DFT results

Task: estimate the DFT-r2SCAN result for tetragonal NpGa6 (space group P4/nbm).
Answer: largest atomic moment 3.80 μB, magnetisation 0.00 T, size of the spin polarisation at Fermi level 0.0 % and lead of parallel spins over the best other order -13 meV per magnetic atom

Q: What does DFT-PBE give for rhombohedral Mn3GaN (manganese gallium nitride) (space group R-3m)?
A: The density is 7.51 g/cm³, the energy above competing phases is -75 meV/atom, the cohesive energy is 4.21 eV/atom and the states at Fermi level is 0.65 per eV per atom.

Q: What does DFT-r2SCAN give for Sr2NiIrO6 (space group I4/m)?
A: The volume is 12 Å³/atom.

Q: What does DFT-r2SCAN give for orthorhombic KB2H7 (space group P212121)?
A: The electronic permittivity by r2SCAN is 2.30.

Task: estimate the r²SCAN+rVV10 result for tetragonal Ta8NiSe (space group P4/nmm).
Answer: volume 17 Å³/atom

Q: What does r²SCAN+rVV10 give for rhombohedral Mg2PI (space group R-3m)?
A: The density is 3.66 g/cm³, the energy above competing phases is 62 meV/atom and the cohesive energy is 3.06 eV/atom.

Task: estimate the DFT-HSE06 result for alpha-PbO2 (space group Pbcn).
Answer: calculated band gap 0.2 eV
In experiments on PbO2 (β, P42/mnm), the optical gap is 1.7 eV.

Q: What does HSE06+D3 give for orthorhombic CsAuO2 (space group Cmcm)?
A: The calculated least direct gap is 3.75 eV, the density is 6.57 g/cm³ and the energy above competing phases is 14 meV/atom.

Task: estimate the r²SCAN+U result for rhombohedral Sr4Fe3ZrO12 (space group R-3).
Answer: largest atomic moment 3.62 μB, magnetisation 0.58 T, size of the spin polarisation at Fermi level 100 % and lead of parallel spins over the best other order 25 meV per magnetic atom

Q: What does DFT-HSE06 give for rhombohedral AlCmO3 (space group R-3c)?
A: The calculated band gap is 6.1 eV.

Q: What does DFT-r2SCAN give for tetragonal EuOs2Ge2 (space group I4/mmm)?
A: The largest atomic moment is 6.73 μB, the magnetisation is 0.87 T, the size of the spin polarisation at Fermi level is 38 % and the lead of parallel spins over the best other order is 13 meV per magnetic atom.

Q: What does DFT-r2SCAN give for tetragonal K2MgSiS4 (space group I-42m)?
A: The electronic permittivity by r2SCAN is 3.86.

Task: estimate the DFT-r2SCAN result for Li2MnNi4Ga3 (space group R-3m).
Answer: energy of formation -0.3 eV/atom

Task: estimate the DFT-r2SCAN result for rhombohedral GdNb4C5 (space group R-3m).
Answer: bulk modulus 263 GPa

Q: What does vdW-DF-cx give for hexagonal NbHSe2 (space group P63/mmc)?
A: The calculated least direct gap is 1.85 eV.

Q: What does r²SCAN+rVV10 give for hexagonal YCoGeH2 (space group P63/mmc)?
A: The density is 6.44 g/cm³, the cohesive energy is 4.20 eV/atom and the states at Fermi level is 0.534 per eV per atom.

Q: What does DFT-r2SCAN give for tetragonal BaAuGe2Si (space group I4mm)?
A: The net moment is 0.0 μB/atom.

Task: estimate the r²SCAN+U+rVV10 result for triclinic ScCrF5 (space group P-1).
Answer: volume 14 Å³/atom

Q: What does r²SCAN+D4 give for AgBiP2S6 (space group P-1)?
A: The energy of formation is -0.4 eV/atom.

Task: estimate the DFT-HSE06 result for tetragonal Rb2Na3TlSe4 (space group P42/mcm).
Answer: calculated least direct gap 1.80 eV

Task: estimate the r²SCAN+D4 result for monoclinic CuAu3I4 (space group C2/m).
Answer: volume 32 Å³/atom

Q: What does DFT-HSE06 give for monoclinic Li3NbO4 (lithium orthoniobate) (space group P21/m)?
A: The calculated band gap is 6.8 eV.

Q: What does DFT-HSE06 give for tetragonal PbS (lead(II) sulfide) (space group P4/nmm)?
A: The calculated least direct gap is 1.37 eV.
Experiment gives PbS (rocksalt, Fm-3m) a smallest direct gap of 0.41 eV (300 K).

Task: estimate the DFT-r2SCAN result for BeSiO3 (space group C2221).
Answer: density 3.04 g/cm³, energy above competing phases 141 meV/atom and cohesive energy 6.27 eV/atom

Task: estimate the r²SCAN+rVV10 result for FeTeBr7 (space group P1).
Answer: energy of formation -0.5 eV/atom

Q: What does spin-polarised G0W0@r²SCAN (with PBEsol+U's spin-orbit coupling added) give for orthorhombic NiRh2O4 (nickel rhodite) (space group Imma) (start: r²SCAN)?
A: The band gap by G0W0 from r2SCAN with spin-orbit coupling is 1.47 eV, the splitting of the conduction edge between the spins by G0W0 from r2SCAN with spin-orbit coupling is 0.00 eV and the margin from the conduction edge up to the lowest empty d level by G0W0 from r2SCAN with spin-orbit coupling is 0.00 eV.

Task: estimate the r²SCAN+U result for orthorhombic MnFe2O4 (Mn ferrite) (space group Ima2).
Answer: lead of parallel spins over the best other order -235 meV per magnetic atom

Task: estimate the DFT-PBE result for orthorhombic EuMgSi (space group Pnma).
Answer: density 4.78 g/cm³, energy above competing phases -49 meV/atom, cohesive energy 3.14 eV/atom and states at Fermi level 0.62 per eV per atom

Task: estimate the r²SCAN+rVV10 result for RbNbTeO6 (space group Imma).
Answer: energy of formation -2.1 eV/atom

Task: estimate the r²SCAN+rVV10 result for ZnMn4S5 (space group R3m).
Answer: energy of formation -1.1 eV/atom

Q: What does r²SCAN+rVV10 give for Hf4TaNb3O18 (space group P1)?
A: The calculated band gap is 2.9 eV.

Task: estimate the r²SCAN+rVV10 result for rhombohedral CrAsO3 (chromium(III) arsenite) (space group R-3).
Answer: bulk modulus 49 GPa